According to DFT-r2SCAN, LaCo<sub>2</sub>GeP in I4mm, No. 107 has a CIE 1976 lightness of 70, a colour parameter a* of 6, a yellowness (b*) of -2 and a chroma (C*<sub>ab</sub>) of 6.

At the DFT-r2SCAN level, Sc<sub>2</sub>CoRu in Fm-3m, No. 225 shows a C<sub>abs</sub>/V of a small sphere in water (400–700 nm) of 15 μm²/μm³ and a C<sub>abs</sub>/V of a small sphere in water (700–1350 nm) of 5.6 μm²/μm³.